Calculated properties

H⁺ release from [Hg(C2H3N3)(H2O)5]²⁺ yielding [Hg(C2H3N3)(OH)(H2O)2]⁺ + 2 H2O in water, ligand, in any protonation state: 1,2,4-triazole; PBE0-D3(BJ)/SMD//B3LYP-D4 with 12 explicit outer waters (remark: the same calculation in ωB97M-V/SMD missed its lab check; the method's mean absolute error on like measurements is 2.2 log units); −log K_a at 25 °C 0.0
H⁺ release from [Zr(H2PO4)(OH)(H2O)6]²⁺ yielding [Zr(HPO4)(OH)(H2O)4]⁺ + 2 H2O in water, ligand, in any protonation state: phosphate; r2SCAN-D4/SMD//B3LYP-D4 with no outer waters and a literature proton hydration energy (remark: the same calculation in ωB97M-V/SMD missed its lab check; the method's mean absolute error on like measurements is 4.0 log units); −log K_a at 25 °C -4.9